Simulation summary

[DD-PBE0 on HSE06 geometries] diamond (carbon), Ag_C, charge -1, spin 1, about C3v symmetry, nucleus: C with 4 C at 1.50 to 1.57 Å, 2.56 Å from the atom with the most spin, mean of 6 alike: A_iso(¹³C) = -6.84 MHz, dipolar part of the ¹³C hyperfine interaction, (A∥ − A_iso)/2 = 0.60 MHz, net unpaired spin inside the atomic Voronoi polyhedron = 0.007 electrons
[PBEsol on HSE06 geometries] 4H-silicon carbide, Be_Si-P_C associate, 4H polytype, charge 0, spin 1/2, on the hexagonal site of Si and the quasi-cubic site of C, about C1 symmetry, nucleus: C with 4 Si at 1.88 to 1.90 Å, 3.27 Å from the atom with the most spin: A_iso(¹³C) = 3.86 MHz, dipolar part of the ¹³C hyperfine interaction, (A∥ − A_iso)/2 = 3.62 MHz, net unpaired spin inside the atomic Voronoi polyhedron = 0.033 electrons